Compound; Case; Functional; Remark; Result
self-trapped holes (a peroxide at charge +2) in amorphous In-Ga-Zn oxide (In:Ga:Zn = 1:1:2); on atoms within a few Å of an O site at the top of the valence band, originally bonded to Ga at 1.84 Å, Zn at 1.91 Å, Zn at 1.97 Å, Fermi level at the conduction band minimum, against the perfect film; HISS; "a learned potential made the glass; not checked against measurements, and a related check on crystals missed; one site in one model"; formation energy at charge +2 4.41 eV
Cu(100), with half a layer of Cl in fourfold hollows (c(2×2)); recoil ejection of Cl from the surface, kick along the outward normal to the Cl atom, which has 4 Cl-Cu bonds to the surface and is outermost, 1.01 nm² cell at 0 K, one trajectory after a recoil of 3.755 eV; r²SCAN molecular dynamics; the fragment may still share charge with the slab where its flight was stopped; "rise in potential energy 13.28 fs into the simulation 0.60 eV; rise in potential energy 24.74 fs into the simulation 1.30 eV; rise in potential energy 40.91 fs into the simulation 1.99 eV; rise in potential energy 60.56 fs into the simulation 2.48 eV; rise in potential energy 79.95 fs into the simulation 2.74 eV; rise in potential energy 106.24 fs into the simulation 2.89 eV"